Compound, Symmetry, Functional, Mean electron effective mass [electron masses]
Li2B2ZrO6, R-3m, mBJ, 1.69